hybrid DFT (HSE06) predicts that monoclinic C4H6MnN6O3 (P21/c, #14) has a computed band gap of 4.86 eV. DFT (r2SCAN) predicts that trigonal BiPdTeO6 (P-31c, #163) has an average volume of bismuth atoms by Bader partitioning of 17.9 Å³, an average volume of palladium atoms by Bader partitioning of 12.6 Å³, an average volume of tellurium atoms by Bader partitioning of 8.7 Å³ and an average volume of oxygen atoms by Bader partitioning of 13.6 Å³.